Within PBEsol, interstitial B in the Σ5 (210)[001] symmetric tilt GB of the L1_2 phase Al$_{3}$Sc (1 solute atom per 1.12 nm²) (remark: not checked against measurements) is found to have a segregation energy for the energetically preferred site, interstitial solute in bulk Al$_{3}$Sc as reference (negative = stable segregation) of -0.97 eV.